First-principles data

Compound & Case & Functional & Remark & Result \\
\hline
α-cristobalite SiO2(101) with 4.9 single silanols per nm² & C atom (in C4H8O; bonded to H, O and C, and to O of the surface) of reacted butanal (turned into C4H9O2 (with OH from the slab, on Si)), coverage 0.61 per nm² & r2SCAN ΔSCF on r2SCAN+rVV10 geometries & not checked against measurements; other products may be lower & core-level C 1s binding-energy shift (relative to C bonded to H, O and C in gaseous butanal) -0.04 eV; initial-state part of the C 1s shift (relative to C bonded to H, O and C in gaseous butanal) 1.09 eV; final-state (screening) part of the C 1s shift (relative to C bonded to H, O and C in gaseous butanal) -1.13 eV \\
a-HfO2 with OH coverage of 6.7 nm⁻² & C atom (bonded to 3 H and C; one of 2 alike) of intact adsorbed acetylacetone (enol), surface coverage 0.84 nm⁻² & HSE06 ΔSCF on r2SCAN+rVV10 geometries & not checked against measurements; one small patch, and a learned potential made the glass & ΔBE(C 1s) vs. C bonded to 3 H and C in Hacac(g) (heavy neighbor at 1.50 Å) -0.91 eV \\
uncovered (0001) face of ruthenium & C atom (in C4H12N2Ti; bonded to 3 H and N; one of 4 alike) of the adsorbed product of the step Ti(NMe2)3* → Ti(NMe2)2* + NMe2* (earlier: Ti(NMe2)4 dissociates at its bond to NMe2), surface coverage 0.99 nm⁻² & r2SCAN ΔSCF on r2SCAN+rVV10 geometries & not checked against measurements; the product may have lower forms & Fermi-referenced C 1s BE plus the adsorbate-free surface's work function, minus the 1s BE of carbon bonded to 3 H and N in gas-phase TDMAT -0.43 eV; initial-state part of the C 1s shift (relative to C bonded to 3 H and N in gaseous Ti(NMe2)4, after adding the adsorbate-free surface's work function) 1.84 eV; final-state (screening) part of the C 1s shift (relative to C bonded to 3 H and N in gaseous Ti(NMe2)4, after adding the adsorbate-free surface's work function) -2.27 eV \\